Simulation summary

amorphous SiO2 surface with an OH density of 4.1 nm⁻², reaction Ru(tmm)(CO)3 → Ru(tmm)(CO)2* + CO (Ru(tmm)(CO)3 = tricarbonyl(trimethylenemethane)ruthenium) at a full inhibitor layer of (3-aminopropyl)triethoxysilane (bound by APTES + H* → SiC7H18NO2* + C2H6O; 1.4 per nm²), 1.45 nm² surface unit cell, gas-phase pressure of 10 Pa
functional: transition-state theory on r2SCAN+rVV10
remark: not checked against measurements; from a constrained structure, not a true saddle; one patch of a glass that a learned potential made; the slab has a lower form; with estimated vibrations
log10 of the prefactor of the reaction from the adsorbed state in s⁻¹ (250 °C): 11.9
log10 of the rate constant of the reaction from the adsorbed state in s⁻¹ (250 °C): -9.3